First-principles data

Within GGA-PBEsol, rock-salt SnSb (Fm-3m) (+0.8% biaxial strain in the (001) plane) is found to have a lowest zone-centre optic mode frequency (negative when imaginary) of 74.38 cm-1. Within GGA-PBEsol, Al2Ga4N5Sb (Pm) is found to have a bulk modulus of 121 GPa. Within GW (G₀W₀@PBE), Sb3AsSe3 (R3m) (+2.4% uniaxial strain along [1-100]) is found to have a calculated lowest direct band-gap energy E_dir of 1.831 eV. Within r²SCAN, SiGe (R-3m) is found to have a mean atomic volume of 21.4 Å³ per atom. Within GGA-PBEsol, TaTi (Pm-3m) is found to have a DOS within ~0.2 eV of E_F of 1.960 states/eV per atom, a mean Fermi speed of 3.833 10⁵ m/s and a total-energy difference E − E_P-3m1 of -52.74 meV per atom. Measurements on GeSe (Pnma) find a formation enthalpy of -50.3 kJ/mol, or -0.261 eV/atom (298.15 K, fluorine combustion calorimetry). rock-salt GeSe (Fm-3m) was studied in DFT-LDA, where its E_f equals -0.22 eV atom⁻¹. Within PBE+D3, AgLi3 (Fm-3m) is found to have a DOS within ~0.2 eV of E_F of 0.355 states/eV per atom and a mean Fermi speed of 7.815 10⁵ m/s. CoTaZrSi2 (I-4m2) (-3% biaxial strain in the (001) plane) was studied in GGA-PBEsol, where its net magnetic moment μ equals 0.32 μ_B/atom. When unstrained KNiF3 (perovskite, Pm-3m) is measured, the ordered moment is 1.9 μB (for Ni, neutron diffraction). Within GGA-PBE, cubic perovskite KNiF3 (Pm-3m) (+1.5% biaxial strain in the (001) plane) (remark: not the ground state) is found to have a largest on-site spin moment of 1.677 Bohr magnetons, a strain energy of 2.659 meV per atom and an average in-plane stress (σ_xx + σ_yy)/2 (tensile > 0) of 2.094 GPa. Within WC, Co3Ir (Cmmm) is found to have a DOS within ~0.2 eV of E_F of 1.375 states/eV per atom, a mean Fermi speed of 2.939 10⁵ m/s, a spin polarisation near the Fermi level of -40.86 % and a largest on-site spin moment of 1.867 Bohr magnetons. Measurements on unstrained BP (zincblende, F-43m) find an electron mass of 0.67 m_e (300 K). BP (F-43m) (on the lattice of BAs) was studied in PBE+D3, where its m_e* equals 0.32 m0. Within GGA-PBE, GeSiN2O (Cm) (-1.5% uniaxial strain along [010]) is found to have a mean atomic volume of 13.1 Å³ per atom.